Computed values

crystal & symmetry & theory & result & measured \\
\hline
Zr$_6$N$_5$ & C2/m & r2SCAN & mass density 7.06 g/cm3; ΔE vs. competing phases -1 meV atom⁻¹; cohesive energy of the solid 7.07 eV/atom; total DOS at the Fermi energy 0.38 per eV per atom & - \\
FePtAl & P6$_3$/mmc & r2SCAN & mass density 10.93 g/cm3; ΔE vs. competing phases 143 meV atom⁻¹; cohesive energy of the solid 5.24 eV/atom; total DOS at the Fermi energy 0.47 per eV per atom & - \\
Ni3Rh2 & Immm & r2SCAN & mass density 10.51 g/cm3; ΔE vs. competing phases 18 meV atom⁻¹; cohesive energy of the solid 4.93 eV/atom; total DOS at the Fermi energy 0.94 per eV per atom & - \\
europium calcium oxoborate & Cm & r2SCAN & mass density 3.71 g/cm3; ΔE vs. competing phases 0 meV atom⁻¹; cohesive energy of the solid 6.33 eV/atom & - \\
Mn2Ti3SnO12 & P-421m & r2SCAN & mass density 5.06 g/cm3; ΔE vs. competing phases 37 meV atom⁻¹; cohesive energy of the solid 5.82 eV/atom & - \\
HfZr$_4$Ge$_3$ & I4/mcm & PBEsol & mass density 8.35 g/cm3; ΔE vs. competing phases 42 meV atom⁻¹; total DOS at the Fermi energy 0.53 per eV per atom & - \\
Ni2Pt3 & P-1 & r2SCAN & mass density 17.03 g/cm3; ΔE vs. competing phases 40 meV atom⁻¹; cohesive energy of the solid 5.36 eV/atom; total DOS at the Fermi energy 0.83 per eV per atom & - \\
Li2CdSiS4 & I-42m & r²SCAN+rVV10 & mass density 3.10 g/cm3; ΔE vs. competing phases 147 meV atom⁻¹; cohesive energy of the solid 3.70 eV/atom & Li2CdSiS4 (orthorhombic, Pmn21): density 2.88 g/cm³ (X-ray density) \\
tungsten silicide & C2/m & PBEsol & mass density 9.95 g/cm3; ΔE vs. competing phases 35 meV atom⁻¹; total DOS at the Fermi energy 0.07 per eV per atom & WSi2 (tetragonal MoSi2 type, I4/mmm): density 9.88 g/cm³ \\
dicopper oxide & Pn$\bar{3}$m & r2SCAN & mass density 6.21 g/cm3; ΔE vs. competing phases 27 meV atom⁻¹; cohesive energy of the solid 4.03 eV/atom & density 6 g/cm³ (cubic), cohesive energy 3.8 eV per atom (heat of atomization of crystalline solid) \\
LiTcP & P4/nmm & r2SCAN & mass density 4.92 g/cm3; ΔE vs. competing phases 104 meV atom⁻¹; cohesive energy of the solid 4.31 eV/atom; total DOS at the Fermi energy 0.55 per eV per atom & - \\
Mo$_{13}$C$_{10}$ & Imm2 & PBEsol & mass density 9.08 g/cm3; ΔE vs. competing phases 110 meV atom⁻¹; total DOS at the Fermi energy 0.27 per eV per atom & - \\
CuAl$_3$O$_6$ & R$\bar{3}$ & r²SCAN+U & mass density 4.56 g/cm3; ΔE vs. competing phases 62 meV atom⁻¹ & - \\
SnP$_4$O$_{11}$ & C2/m & r²SCAN+rVV10 & mass density 3.08 g/cm3; ΔE vs. competing phases 36 meV atom⁻¹; cohesive energy of the solid 5.18 eV/atom & - \\
Nb$_2$RuIrAu$_2$ & P2/m & PBEsol & mass density 15.09 g/cm3; ΔE vs. competing phases 127 meV atom⁻¹; total DOS at the Fermi energy 0.74 per eV per atom & - \\
Hf$_3$Pt$_2$CuInSn$_2$ & Imm2 & r2SCAN & mass density 11.91 g/cm3; ΔE vs. competing phases 18 meV atom⁻¹; cohesive energy of the solid 5.60 eV/atom & - \\